{"formula": "VWMn4", "sg": "P-3m1", "xc": "r2SCAN meta-GGA", "incompressibility [GPa]": 297}
{"formula": "Pd2Cu2Sn", "sg": "C2/m", "xc": "DFT (PBEsol)", "incompressibility [GPa]": 158}
{"formula": "C42H24N16Se2", "sg": "P-1", "xc": "r2SCAN+D3(BJ)", "incompressibility [GPa]": 13}
{"formula": "SrFeAl2", "sg": "P21/m", "xc": "PET-OMat-S (machine-learned potential)", "incompressibility [GPa]": 43}
{"formula": "CsCdCl2Br", "sg": "P4/mmm", "xc": "DFT-LDA", "incompressibility [GPa]": 41}
{"formula": "CuAgSn6", "sg": "R-3", "xc": "r2SCAN meta-GGA", "incompressibility [GPa]": 58}
{"formula": "Rh5Cu3", "sg": "Cmmm", "xc": "HSE12s", "incompressibility [GPa]": 210}
{"formula": "CsKAl2Pb2", "sg": "P4mm", "xc": "PET-MAD-S 1.6 (machine-learned potential)", "incompressibility [GPa]": 9}
{"formula": "PdNi7Si8", "sg": "Cm", "xc": "MACE-MPA-0 (machine-learned potential)", "incompressibility [GPa]": 161}
{"formula": "La3GeS2", "sg": "C2/m", "case": "C2/m configuration", "xc": "PET-OMAD-S (machine-learned potential)", "incompressibility [GPa]": 73}
{"formula": "TiNi6Si", "sg": "P4/mmm", "xc": "r2SCAN meta-GGA", "incompressibility [GPa]": 226}
{"formula": "Nb6Mg3Ag", "sg": "Amm2", "case": "on the lattice of Nb6AgHg3", "xc": "PET-OMat-S (machine-learned potential)", "incompressibility [GPa]": 88}